{"compound": "Sr7CaMn5Ti3O24", "space_group": "Cm", "method": "r2SCAN+U", "enthalpy of formation [eV per atom]": -2.9}
{"compound": "PuAm6O12", "space_group": "R-3, no. 148", "method": "r2SCAN+U", "enthalpy of formation [eV per atom]": -3.3}
{"compound": "La2Pd4Sn3Si", "space_group": "P-4m2", "method": "r2SCAN", "enthalpy of formation [eV per atom]": -0.8}
{"compound": "LaRhIr2Ga4", "space_group": "R-3m, no. 166", "method": "r2SCAN", "enthalpy of formation [eV per atom]": -0.7}
{"compound": "Cu2ZnO4", "space_group": "I4_1/amd, no. 141", "method": "r2SCAN", "enthalpy of formation [eV per atom]": -0.9}
{"compound": "Fr2Ag2TiSe4", "space_group": "C222, no. 21", "method": "r2SCAN+rVV10", "enthalpy of formation [eV per atom]": -1.1}
{"compound": "MnNpSn2S5", "space_group": "Cmc2_1, no. 36", "method": "r2SCAN+rVV10", "enthalpy of formation [eV per atom]": -1.0}
{"compound": "K6InF12", "space_group": "R-3, no. 148", "method": "r2SCAN", "enthalpy of formation [eV per atom]": -2.5}
{"compound": "V2NiPt5", "space_group": "Pbam, no. 55", "method": "r2SCAN", "enthalpy of formation [eV per atom]": -0.5}
{"compound": "LaAt4", "space_group": "P-1, no. 2", "method": "r2SCAN+rVV10", "enthalpy of formation [eV per atom]": -1.2}
{"compound": "Sr3Ag2Au3", "space_group": "Cmcm", "method": "r2SCAN", "enthalpy of formation [eV per atom]": -0.6}
{"compound": "CaAu9Bi2", "space_group": "P63/mmc", "method": "r2SCAN", "enthalpy of formation [eV per atom]": -0.2}
{"compound": "Sr10Si6F", "space_group": "I-42m, no. 121", "method": "r2SCAN", "enthalpy of formation [eV per atom]": -0.8}
{"compound": "Y2Sc2O", "space_group": "P4/mmm", "method": "r2SCAN", "enthalpy of formation [eV per atom]": -1.2}
{"compound": "CsBr2F11", "space_group": "I4/mcm, no. 140", "method": "r2SCAN", "enthalpy of formation [eV per atom]": -1.3}
{"compound": "LiCe2GaS5", "space_group": "Cmc2_1, no. 36", "method": "r2SCAN", "enthalpy of formation [eV per atom]": -1.8}